Computed values

1. solution-phase equilibrium C5H7O2⁻ + [Mn(H2O)6]²⁺ ⇌ [Mn(C5H7O2)(H2O)4]⁺ + 2 H2O (solvent: water), ligand, in any protonation state: acetylacetonate: LC-ωPBE-D3(BJ)/SMD//B3LYP-D4 with no outer waters (remark: the same calculation in ωB97M-V/SMD missed its lab check; the method's mean absolute error on like measurements is 8.8 log units) log10 of the complex formation constant at 25 °C 14.0
2. reaction [Co(C2H7NO)(H2O)4]²⁺ + C2H7NO ⇌ [Co(C2H7NO)2(H2O)2]²⁺ + 2 H2O in aqueous solution, ligand, in any protonation state: ethanolamine: r²SCAN-D4/SMD//B3LYP-D4 with no outer waters (remark: the same calculation in ωB97M-V/SMD missed its lab check; the method's mean absolute error on like measurements is 8.8 log units) log10 of the complex formation constant at 25 °C 5.9
3. aqueous equilibrium [Sc(H2O)7]³⁺ + C2H4O7P2⁴⁻ ⇌ [Sc(C2H5O7P2)(OH)(H2O)3]⁻ + 3 H2O, ligand, in any protonation state: 1-hydroxyethane-1,1-diphosphonate: LC-ωPBE-D3(BJ)/SMD//B3LYP-D4 with no outer waters (remark: the same calculation in ωB97M-V/SMD missed its lab check; the method's mean absolute error on like measurements is 8.8 log units) log10 of the complex formation constant at 25 °C 49.5
4. the aqueous equilibrium [Ru(NH3)(H2O)5]³⁺ + NH3 ⇌ [Ru(NH3)2(H2O)4]³⁺ + H2O: PBE0-D3(BJ)/SMD//B3LYP-D4 with 12 explicit outer waters (remark: the same calculation in ωB97M-V/SMD missed its lab check; the method's mean absolute error on like measurements is 2.2 log units) log10 of the complex formation constant at 25 °C 8.3